compound	symmetry	system	theory	remark	result
monoclinic gallium sesquioxide	-	substitutional bismuth on the gallium site (Bi_Ga), charge +1, spin 1/2, on the Ga site with 6 O at a mean 2.00 Å, about Cs symmetry, nucleus: O with 3 Ga at 1.89 to 2.13 Å and 1 Bi at 2.20 Å, 2.2 Å from the atom with the most spin	r2SCAN on HSE06 geometries	the sign means little, as η is near 1	oxygen-17 quadrupole coupling constant (QCC) -1.75 MHz
polar orthorhombic hafnium(IV) oxide	Pca21, #29	nitrogen–fluorine defect pair (N_O–F_O), charge -1, spin 1/2, on the O site with 3 Hf at a mean 2.10 Å and the O site with 4 Hf at a mean 2.18 Å, about C1 symmetry, nucleus: O with 4 Hf at 2.11 to 2.21 Å, 2.14 Å from the atom with the most spin	r2SCAN on HSE06 geometries	this charge is never the stable one; the electron may be partly the host's own	oxygen-17 quadrupole coupling constant (QCC) 0.88 MHz; Voronoi spin population of the atom 0.093 electrons
α-quartz silicon(IV) oxide	P3221, #154	lithium–aluminum defect pair (Li_i–Al_Si), charge -1, spin 1/2, about C1 symmetry, nucleus: O with 2 Si at 1.66 to 1.73 Å and 1 Li at 1.83 Å, 1.73 Å from the atom with the most spin	r2SCAN on HSE06 geometries	this charge is never the stable one; the sign means little, as η is near 1	oxygen-17 quadrupole coupling constant (QCC) 2.88 MHz
zircon-type ZrSiO4	-	nitrogen–lanthanum defect pair (N_O–La_Zr), charge +1, spin 1/2, about C1 symmetry, nucleus: O with 1 Si at 1.61 Å, 1 Zr at 2.17 Å and 1 La at 2.29 Å, 4.84 Å from the atom with the most spin	r2SCAN on HSE06 geometries	a lower, rearranged state exists	oxygen-17 quadrupole coupling constant (QCC) -2.67 MHz; Voronoi spin population of the atom 0.008 electrons
α-aluminum(III) oxide	R-3c, #167	zinc–yttrium defect pair (Zn_Al–Y_Al), charge +2, spin 3/2, about C1 symmetry, nucleus: O with 2 Al at 1.89 to 1.90 Å, 1 Zn at 2.05 Å and 1 Y at 2.12 Å, 2.61 Å from the atom with the most spin	PBEsol on HSE06 geometries	the ground state is unsure; the sign means little, as η is near 1	oxygen-17 quadrupole coupling constant (QCC) 3.06 MHz
cubic Y2O3	Ia-3	Al on Y's site next to interstitial H, charge +2, spin 1/2, on the Y site with 6 O at a mean 2.28 Å, about C1 symmetry, nucleus: O with 1 Al at 1.82 Å and 3 Y at 2.38 to 2.60 Å, 2.93 Å from the atom with the most spin	r2SCAN on HSE06 geometries	-	oxygen-17 quadrupole coupling constant (QCC) -2.35 MHz; Voronoi spin population of the atom 0.050 electrons
ordered Hf0.5Zr0.5O2	Pc, #7	vacancy–lanthanum defect pair (V_O–La_Hf), polar orthorhombic phase, Hf and Zr in alternate (001) planes, charge 0, spin 1/2, on the O site with 2 Hf and 1 Zr at a mean 2.11 Å, about C1 symmetry, nucleus: O with 1 Hf at 2.10 Å, 2 Zr at 2.13 to 2.26 Å and 1 La at 2.49 Å, 5.95 Å from the atom with the most spin	DD-PBE0 on HSE06 geometries	the sign means little, as η is near 1	oxygen-17 quadrupole coupling constant (QCC) -1.38 MHz
rutile TiO2	P42/mnm	Ru on Ti's site, charge 0, spin 1, about D2h symmetry, nucleus: O with 3 Ti at 1.94 to 1.98 Å, 4.58 Å from the atom with the most spin, mean of 8 alike	r2SCAN on HSE06 geometries	-	oxygen-17 quadrupole coupling constant (QCC) 1.35 MHz; Voronoi spin population of the atom 0.003 electrons